DFT results

formula; space group; system; theory; remark; result; experimental value
Be2GeO6Ti; R3, rhombohedral; -; DFT (PBE); doubtful; conduction-band effective mass 4.81 mₑ; -
europium monotelluride; Fm-3m, cubic; -1% axial strain in the [111] direction; DFT (PBE); -; calculated energy band gap 0.00 eV; unstrained EuTe (Fm-3m): band gap 2.0 eV
As5B3Ga2; R3m, rhombohedral; -; optB88-vdW; -; V/N 17.9 Å³ per atom; -
barium indium tantalate; P4/mmm, tetragonal; -; PET-OMAD-S (machine-learned potential); -; compression modulus 145 GPa; -
ordered Ge0.25Si0.75C; R3m, rhombohedral; under 10 GPa pressure; PET-OMAD-S (machine-learned potential); -; V/N 10.5 Å³ per atom; -
MgTe; F-43m; -; PBE+D3; -; "G_VRH 11.13 GPa; E_VRH 30.21 GPa; elastic stiffness coefficient c44 15.71 GPa; transverse elastic wave velocity in the polycrystal 1.729 km s⁻¹; Debye characteristic temperature from elastic data 179.1 K"; -
cobalt diantimonide; Pnnm, orthorhombic; (010)-plane biaxial strain: -1%; DFT (PBEsol); -; "N(E) within ~0.2 eV of E_F 0.296 states/eV per atom; strain energy per atom 3.311 meV/atom; mean in-plane normal stress in the tension-positive convention -2.704 GPa"; -
Mg3ZnSSe3; R3m; -; DFT (LDA); -; calculated E_g^dir 1.937 eV; -
CrVSb2 (chromium vanadium antimonide); P-3m1, trigonal; -; PET-OMat-S (machine-learned potential); -; lowest Γ-point phonon frequency excluding acoustic modes (imaginary reported as negative) 130.4 cm^-1; -
ordered Sn0.25Si0.75; Pmn21, orthorhombic; -; GFN1-xTB (tight binding); -; lowest Γ-point phonon frequency excluding acoustic modes (imaginary reported as negative) 40.39 cm^-1; -
palladium disulfide; -; sheet; MACE-MPA-0 (machine-learned potential); -; average two-dimensional elastic modulus E_2D 67.54 N/m; -
ordered Ta0.5Nb1.5CN; Pmm2, orthorhombic; (100)-plane biaxial strain: -1.5%; MACE-MPA-0 (machine-learned potential); -; "strain energy per atom 8.965 meV/atom; mean in-plane normal stress in the tension-positive convention -8.760 GPa"; -
Fe2PtNi; Pmmm; -; PET-OMat-S (machine-learned potential); -; lowest Γ-point phonon frequency excluding acoustic modes (imaginary reported as negative) 111.0 cm^-1; -
In3Ga2AlP6 (indium gallium aluminum phosphide); Cm, monoclinic; +2% axial strain in the [100] direction; PBE0@PBE; -; calculated E_g^dir 2.199 eV; -
Co3V2Si4 (cobalt vanadium silicide); P-3m1, trigonal; -; DFT (r2SCAN); -; calculated energy band gap 0.00 eV; -
InO8Si2V; I-4m2, tetragonal; -; SevenNet-l3i5 (machine-learned potential); without LO-TO splitting; ω_max(Γ) 998 cm^-1; -